First-principles data

Crystal; Space group; Case; Theory; Remark; Result
CHOH adsorbed on Ru(0001) precovered with 1.9 chd per nm²; -; 1.59 nm² cell, chd: 1,3-cyclohexadiene; rev-vdW-DF2; "this method missed its lab check on clean surfaces; an adsorbed state may be short-lived"; formation energy (against CH4(g), H2O(g) and H2(g)) 1.25 eV
indium(III) phosphide; -; C–P complex (CP–PIn), charge +1, atom: C with 1 P at 1.78 Å and 3 In at 2.36 Å, part of the defect; HSE06 ΔSCF on r²SCAN geometries; "such values missed their lab check; one k-point can split like atoms by about 0.3 eV"; core-level C 1s binding-energy shift (relative to C on P's site at charge -1) 1.33 eV
decomposition of AlClI2* to AlI2* + Cl* on Al/Co-terminated CoAl(110) preloaded with 6.6 Cl/nm²; -; 0.91 nm² of surface per periodic cell; RPBE//rev-vdW-DF2; "the program warned about an electronic state; the layer rearranges into a higher form than its reference, and a lower one may exist; any barrier to entering the layer is left out; no saddle was found on the path"; energy of the proposed path's top relative to the gas-phase reactant 1.42 eV
wurtzite GaN; P63mc; interstitial Ti, charge +4, atom: Ga with 4 N at 1.83 to 2.25 Å, 1 Ti at 2.58 Å and 1 Ga at 2.64 Å, 2.6 Å from the defect; r²SCAN ΔSCF; such values missed their lab check, which had only other elements; "core-level Ga 2p binding-energy shift (relative to the perfect crystal) 2.35 eV; initial-state part of the Ga 2p shift (relative to the perfect crystal) 2.51 eV; final-state (screening) part of the Ga 2p shift (relative to the perfect crystal) -0.16 eV"
α-cristobalite SiO2(101) slab terminated by 4.9 single Si–OH groups per nm² of surface; -; etch step (*O)3SiF + Cl2(g) → (*O)2SiClF + *OCl (Cl2 breaking the Si-O back bond), computational cell spanning 1.63 nm² in the surface plane; HSE06-D3(BJ)//r²SCAN+rVV10 with a CCSD(T) cluster correction; not checked against measurements; "adsorption energy before reaction (negative if bound) -0.35 eV; reaction energy (from the separated reactants to the product) 2.00 eV"
rutile stannic oxide; P4_2/mnm; interstitial vanadium diffusion, path: the lowest for long-range travel along one line, charge +3; r²SCAN; "the supercell may bias an open shell's anisotropy; not checked against measurements"; "migration barrier at a hydrostatic volume change of -1.5% 0.782 eV; migration barrier at a hydrostatic volume change of +1.5% 0.685 eV; migration barrier at -2% biaxial strain in the (001) plane 0.833 eV; migration barrier at +2% biaxial strain in the (001) plane 0.638 eV; migration barrier at -1% strain under uniaxial stress along [100] in the most favourable orientation 0.817 eV; migration barrier at +1% strain under uniaxial stress along [100] in the most favourable orientation 0.797 eV"
zincblende Ge0.5Si0.5; -; substitutional Cr impurity at the Ge site (CrGe), ordered structure, charge state -1, 3 unpaired electrons, free-carrier scattering neglected, defect concentration 1 × 10²⁰ cm⁻³; PBEsol (partly with r²SCAN force constants) + T-matrix and Boltzmann transport; "the same calculation in r2SCAN missed its lab check on dopants that give free carriers; leaves out scattering by the defect's spin or reorientation; rough, as its electronic state depends on the k-points; the real, disordered material conducts heat much less well"; "mean phonon-defect scattering rate from the force-constant change alone (0.5 THz) 3.2 ns⁻¹; mean phonon-defect scattering rate from the force-constant change alone (1 THz) 830 ns⁻¹; mean phonon-defect scattering rate from the force-constant change alone (1.5 THz) 49 ns⁻¹; mean phonon-defect scattering rate from the force-constant change alone (2 THz) 58 ns⁻¹; mean phonon-defect scattering rate from the force-constant change alone (3 THz) 83 ns⁻¹; mean phonon-defect scattering rate from the force-constant change alone (4 THz) 76 ns⁻¹"
bare Mo(110); -; "band of the rock of CH3 bonded to Si (mixed with the rock of CH3 bonded to Mo and Si; the lower in wavenumber of 2 such; one mode per cell) at the reacting site before the step Cl* + SiMe3* → SiMe3Cl (earlier: SiMe3Cl dissociates at its bond to Cl), 1.1 nm² cell"; GGA-PBEsol; such values missed their lab check in r2SCAN+rVV10; harmonic wavenumber 695 cm-1
ZrSiO4; I41/amd; interstitial F; HSE; this charge state isn't settled; distance from the F atom to its nearest neighbour, Si (charge +2) 1.62 Å
β-Si3N4(0001) (NH2: 6.0 nm⁻², NH: 6.0 nm⁻²); -; band of the Si-N stretch of NH bonded to Hf and Si (one mode per cell) at the reacting site after the step N-H* + Hf(NMe2)4 → N-Hf(NMe2)3* + HNMe2, cell covering 1.5 square nanometres; rev-vdW-DF2; "such values missed their lab check in r2SCAN+rVV10; the product may have lower forms"; harmonic wavenumber 869 cm-1
metathesis reaction MoHCl3 + SiH4 → MoH2Cl2 + SiH3Cl in the gas phase; -; -; r²SCAN-D4//ωB97X-D3(BJ); not checked against measurements; reaction enthalpy at 298 K 61.7 kJ/mol
hydroxylated α-Al2O3(0001) (15.3 bridging OH/nm²); -; band of the Mo-O stretch of OH bonded to Mo (one mode per cell) at the reacting site after the step O-MoCl4* + H2O → O-MoCl3(OH)* + HCl (earlier: MoCl5 binds at O-H and loses Cl as HCl), cell covering 1.4 square nanometres; rev-vdW-DF2; the product may have lower forms; mean length of the stretching bonds 1.935 Å
outward diffusion of Si at the Al-terminated γ-TiAl(110) surface; -; indices of the four-atom cell, 1.5 Si atoms/nm², from its most stable site 2.15 to 5 Å deep to that up to 2.15 Å deep; RPBE on rescaled rev-vdW-DF2 geometries; "not checked against measurements; a whole plane shifted sideways, so it may depend on the slab's size; metastable, as a structure with a displaced host atom lies over 1 eV lower; the saddle leads to a state with a displaced host atom; not the effective barrier, as the route passes a lower minimum that would trap the atom"; energy of the saddle point relative to the starting site (without zero-point energy) 0.11 eV
bixbyite indium(III) oxide; Ia-3; Al–N complex (AlIn–NO), charge 0, C1 symmetry, atom: the defect's N, with 1 Al, 3 In and 2 O as neighbours; r²SCAN; -; "on-site force constant (stiffest axis, with all other atoms held) 17.2 eV/Å²; on-site force constant (middle axis, with all other atoms held) 10.0 eV/Å²; on-site force constant (softest axis, with all other atoms held) 7.50 eV/Å²"
unsupported (001) nanosheet comprising 6 cationic layers of orthorhombic Pca21-Hf0.5Zr0.5O2; -; P along c, Hf and Zr in alternate planes, 1×2 periodicity, 2 OH⁻ on the positive polar surface and 2 H⁺ on the negative polar surface, doping 1 Zn_Hf and 1 V_O per 53 Å², dopant sites in the central layers; one-shot HSE06 on r²SCAN+rVV10 orbitals and geometries; "not checked against measurements; the doped film is only metastable; includes a rearrangement of a face"; solution energy (taking up wurtzite ZnO and giving off monoclinic HfO2) 0.985 eV per Zn
ferroelectric orthorhombic hafnia; -; Al–Si complex (AlHf–SiHf), charge-state-specific ground-state geometry; HSE; not checked against measurements; "transition level above valence band (-1/-3) 5.19 eV; pressure coefficient of the transition level's height above the valence band (-1/-3) 25 meV/GPa; pressure coefficient of the transition level's depth below the conduction band (-1/-3) -16 meV/GPa"